PBEsol on HSE06 geometries run on wurtzite ZnO [P6₃mc], P_O defect, charge 0, spin 1/2, about C1 symmetry, nucleus: Zn with 3 O at 1.95 to 1.98 Å and 1 P at 2.29 Å, 2.29 Å from the atom with the most spin finished: quadrupole coupling constant of ⁶⁷Zn = 14.6 MHz, spin density integrated over the atom's Voronoi cell = 0.052 electrons
r2SCAN on HSE06 geometries run on InGaZnO4 [P2/m], interstitial F next to interstitial H, Ga and Zn ordered in rows, charge +1, spin 1/2, about C1 symmetry, nucleus: Zn with 4 O at 1.96 to 2.02 Å, 2.02 Å from the atom with the most spin (remark: a lower, rearranged state exists) finished: quadrupole coupling constant of ⁶⁷Zn = 13.4 MHz, spin density integrated over the atom's Voronoi cell = 0.008 electrons